First-principles data

Task: estimate the DD-r2SCAN result for Mg on B's site in BN in F-43m (net spin 2 μB at charge +1 and 1 μB at charge 0) (remark: such values missed their lab check).
Answer: effective phonon energy (charge +1, along the +1/0 configuration coordinate) 86 meV, relaxation energy (charge 0, from the geometry of charge +1) 0.43 eV, Huang Rhys factor (charge 0, from the geometry of charge +1) 3.6 and effective phonon energy (charge 0, along the +1/0 configuration coordinate) 105 meV